CCSD(T) embedded in RPA+ predicts that interstitial platinum (Pt_i) diffusion in ordered zinc blende In0.5Ga0.5As (q = 0) (remark: The program warned of gap_may_close; The region's orbitals weren't clearly set apart from the rest in both structures, so the two regions may not be alike) has a migration energy for three-dimensional diffusion of 0.69 eV.

r²SCAN with HSE06 band edges gives an antimony vacancy in AgNiSbS3 in P212121 a no. of unpaired e⁻ (charge +1) of 0.00, a no. of unpaired e⁻ (charge -1) of 0.00, a no. of unpaired e⁻ (charge -2) of 1 and a no. of unpaired e⁻ (charge -3) of 0.00.

HSE06 gives a potassium vacancy in KNaLaNbO5 in P4/nmm (remark: further charges may be stable) an acceptor level (1-/0) above Ev of 0.83 eV and an acceptor level (1-/0) below Ec of 4.24 eV.

r²SCAN predicts that the (100) surface of Sc2ZrO in Cmmm (ending in Sc2ZrO over Sc2ZrO) has an azimuthally averaged tensile surface stress of 2.1 N/m.

r²SCAN gives a random alloy of V0.25Hf0.75B2 in P6/mmm a ΔHf of -0.94 eV/atom.

r²SCAN gives a dilute Cu solute in Ti4CN3 in Pm-3m (remark: it replaces Ti) an enthalpy of solution at saturation of 2.48 eV and a volume change of 0.7 Å³ per solute atom.

r²SCAN predicts that SmMg2H7 (100) in P41212 (outermost layer H (out of MgH2), subsurface MgH (out of MgH2), 2 H, H, H, Sm2Mg2H2, H, H, 2 H, MgH2, MgH2 and 2 H, from the bulk band edges) (remark: 4f levels left out) has an IP of 5.46 eV.

r²SCAN predicts that SrCuF6 (11-20) in R-3m (outermost layer 2 F, subsurface SrCuF2) (remark: The work function lies outside the usual range, so it may be wrong) has a perpendicular relaxation of the outermost fluorine atoms away from the slab's central plane of 0.08 angstrom.

r²SCAN gives a dilute Cu solute in Mo3Al8 in C2/m (remark: it replaces Al; with a chemical potential of -0.44 eV for the replaced atom) a solution energy relative to the elemental solute of 0.27 eV.

r²SCAN predicts that SrLaRh4 (110) in F-43m (outermost layer half a plane of Rh, subsurface SrLaRh2) has a WF of 3.32 eV.

r²SCAN predicts that a dilute Pd solute in ScHf4N5 in I4/m (remark: it replaces Hf; with a chemical potential of -2.08 eV for the replaced atom) has a solution energy relative to the elemental solute of 1.79 eV.

r²SCAN predicts that MgRuO4 (011) in Pnc2 (outermost layer O, subsurface Ru and, on the other side, outermost layer O, subsurface Mg) has a surface energy averaged over both terminations of 0.76 J/m^2 and a half the trace of the mean surface stress tensor (tensile positive) of -0.7 N/m.